Calculated properties

According to GGA-PBEsol, a neutral C self-interstitial in Hf<sub>4</sub>Cr<sub>2</sub>CN<sub>5</sub> [P-3m1] (48 atoms per supercell) has a maximum host-atom displacement of 0.664 Å. At the r²SCAN level, a neutral Tl-site vacancy in Fr<sub>2</sub>NaTlF<sub>6</sub> [Fm-3m] (40 atoms per supercell) (remark: doubtful: the cell's symmetry or starting geometry may have kept it from a lower structure) shows an average outward movement of the atoms coordinating the defect site of 0.182 Å and a maximum host-atom displacement of 0.208 Å.